We ran r2SCAN on Si-site Sb at the symmetric tilt grain boundary with (112) boundary plane and [1$\bar{1}$0] tilt axis in C11b WSi$_{2}$ (substituting for Si 2.8 Å from the boundary plane, one solute atom per 0.82 nm²) (remark: not checked against measurements) and found that its energy of the segregated solute minus that of the solute on a substitutional site in bulk WSi$_{2}$ is -0.43 eV.

When Si occupying W sites at the coincidence-lattice interface of tetragonal WSi$_{2}$(110) against N-terminated TiN(111) (substituting on the most compressed W site, one antisite atom per 0.71 nm², matched at 4:9 surface cells, rotated by 0.2°, TiN strained by 1.2% and 0.4%) is calculated with r2SCAN (remark: not checked against measurements; an idealized interface, with no sites tried inside the TiN; the antisite atom relaxes over 1 Å off that site), the energy of the segregated solute minus that of the solute on a substitutional site in bulk WSi$_{2}$ is -5.47 eV.